* α-cristobalite SiO2(101) with 4.9 single silanols per nm², band of the antisymmetric Hf-Cl stretch of Cl bonded to Hf (the higher in wavenumber of 2 such; one mode per cell) at the reacting site after the step Hf-O-H* + HfCl4 → Hf-O-HfCl3* + HCl (earlier: HfCl4 binds at O-H and loses Cl as HCl, then H2O replaces the grafted group's Cl with OH, releasing HCl (three times)), 1.6 nm² cell: rev-vdW-DF2 (remark: not checked against measurements; the product may have lower forms; less sure, as it couples to atoms that were held) infrared intensity (per cell, field normal to the surface) 19 km/mol
* amorphous Si3N4 with 4.3 F and 4.3 NH per nm², band of the N-H stretch of weakly hydrogen-bonded NH bonded to two Si (one mode per cell), lateral cell size 1.2 nm²: r2SCAN+rVV10 (remark: not checked against measurements; one small patch, and a learned potential made the glass) infrared intensity (per cell, field normal to the surface) 16 km/mol
* (-111) facet of monoclinic HfO2 hydroxylated to 2.3 terminal and 2.3 bridging OH sites per nm², band of the torsion of OH bonded to Hf (mixed with the bend of OH bonded to Hf; 2 modes per cell) at the reacting site after the step Mo(CO)6 → Mo(CO)5* + CO, lateral cell size 1.3 nm²: DFT-PBEsol (remark: not checked against measurements; the product may have lower forms; less sure, as it couples to atoms that were held; rough, from few k-points) infrared intensity (per cell, summed over both in-plane directions) 190 km/mol
* bare Si(001) slab with the (2×1) reconstruction, band of the antisymmetric C-H stretch of CH3 bonded to Si (2 modes per cell) at the reacting site after the step SiH3CH3(g) → SiH2CH3* + H* (at neighbouring atoms of two dimers in one row (bare Ge and bare Ge)), lateral cell size 2.4 nm²: r2SCAN+rVV10 (remark: not checked against measurements; this method's intensities are noisy on Si and Ge, and weak ones by twofold or more; the product may have lower forms) infrared intensity (per cell, field normal to the surface) 0.5 km/mol